First-principles data

When ordered Cd₀.₂Zn₀.₈S (space group R3m) (+2% strain applied along the [0001] axis) is calculated with DFT-LDA, the electron effective mass m* is 0.16 m₀.
We ran optB86b-vdW on BaAl2HfO6 (space group P4/mmm) (at 5 GPa) and found that its electron effective mass m* is 0.54 m₀.